formula	symmetry	experimental value	theory	remark	E$_f$ [eV atom⁻¹]
TiCaH$_6$	R-3m	-	DFT (r2SCAN)	-	-0.09
In$_2$AuNi$_2$	P3m1	-	r2SCAN-L	-	-0.15
Au3I2ClBr6	C2/m	-	DFT (PBEsol)	-	-0.14
MnCo4Pd	P3m1	-	PET-OMat-S (machine-learned potential)	-	0.07
Cu$_2$Rh$_3$Ba	P6/mmm	-	TM	-	0.04
HgBe$_2$CdSe$_4$	I-42m	-	DFT-LDA	doubtful: it includes the strain energy of another functional's geometry	-0.52
ScInGe$_2$O$_7$	C2/m	-	DFT (PBEsol)	-	-2.18
Fe$_6$NiCo	Cmmm	-	PET-OMat-S (machine-learned potential)	-	0.00
Zn$_2$Ni$_4$Zr$_3$	C2/m	-	hybrid DFT (HSE06)	-	-0.35
NbSrSb$_2$	R-3m	-	BLYP	doubtful: it includes the strain energy of another functional's geometry	-0.44
AgPd$_2$Sr$_2$	C2/c	-	DFT-LDA	-	-0.57
SnIrCuSe$_4$	Imma	-	DFT (PBEsol)	-	-0.35
HfSi	Fm-3m	HfSi (Pnma): formation enthalpy = -34 kcal/mol, or -0.737 eV/atom (298 K, listed as formation energy)	MS-PBEl	-	-0.47
NiCuCl6	R-3	-	DFT (r2SCAN)	-	-0.50
PtZr$_2$Si$_2$	Immm	-	hybrid DFT (HSE06)	doubtful: it includes the strain energy of another functional's geometry	-1.17
Bi$_2$Rb	Fd-3m	-	MACE-MPA-0 (machine-learned potential)	-	-0.28
ZrHfPb$_2$O$_6$	Fm-3m	-	DFT (PBEsol)	-	-2.51
Sc$_8$Si$_2$N$_2$Se$_3$S	C2/m	-	DFT (PBEsol)	-	-1.44
Al$_2$CoIr$_2$MnTi$_2$	P-4m2	-	AM05	-	-0.79
Sc3SnO2	P63/mmc	-	SevenNet-l3i5 (machine-learned potential)	-	-2.03
Pb$_4$CdTe$_5$	I4/mmm	-	hybrid DFT (HSE06)	-	-0.44
Ge3SSe3Te2	P3m1	-	TM	doubtful: it includes the strain energy of another functional's geometry	-0.13
TiInAuCu$_2$Se$_4$	P-42m	-	vdW-DF-cx	doubtful: it includes the strain energy of another functional's geometry	-0.30
ZrPo	P6$_3$/mmc	-	hybrid DFT (HSE06)	-	-0.41